Crystal	Case	Functional	Remark	Isotropic hyperfine parameter a(⁶⁹Ga) [MHz]	Anisotropic part (A∥ − a_iso)/2 of the ⁶⁹Ga hyperfine interaction [MHz]
GaN	complex of an In-on-Ga substitution and a B-on-Ga substitution, charge +1, spin 1/2, about C1 symmetry, nucleus: Ga with 4 N at 1.93 to 1.95 Å, 1.93 Å from the atom with the most spin, the lower in isotropic coupling's size of 2 such	DD-PBE0 on HSE06 geometries	the isotropic part lacks core polarization	-94.6	-0.83